{"formula": "PH₂F₃", "sg": "Cmcm", "case": "at p = 0.5 GPa", "xc": "HSE06+D3", "computed smallest direct gap [eV]": 8.507}
{"formula": "Ba₃Ga₄O₉", "sg": "R3̄m", "xc": "HSE06", "computed smallest direct gap [eV]": 3.852}
{"formula": "KAgF2", "sg": "P63/mmc", "xc": "DD-RSH-CAM", "computed smallest direct gap [eV]": 7.426}
{"formula": "HgZn₇S₆Te₂", "sg": "P3m1", "case": "+3% (0001) biaxial strain, out-of-plane dimension fixed", "xc": "r2SCAN", "computed smallest direct gap [eV]": 0.448}
{"formula": "HfSiO4", "sg": "I41/amd", "xc": "r2SCAN0", "computed smallest direct gap [eV]": 8.895}
{"formula": "pyrite-type SnO2", "sg": "Pa-3", "experiment": "SnO2 (rutile, P42/mnm): band gap = 3.6 eV (direct, low temperature)", "xc": "LDA", "computed smallest direct gap [eV]": 1.311}
{"formula": "LaAlTe2", "sg": "Pm", "case": "-3.6% uniaxial strain along [001], other dimensions held", "xc": "PBEsol", "computed smallest direct gap [eV]": 0.426}
{"formula": "beta-BaZrF₆", "case": "ε_biax = -1.5% in the (001) plane", "xc": "evGW@r2SCAN", "computed smallest direct gap [eV]": 12.02}